DFT results

We ran rev-vdW-DF2 on cyclo[CCH2CH(O)CHCHCH]* + O* → cyclo[CCHCH(O)CHCHCH]* + OH* on Mo(110) (remark: not checked against measurements) and found that its reaction energy (each species adsorbed separately) is 0.84 eV.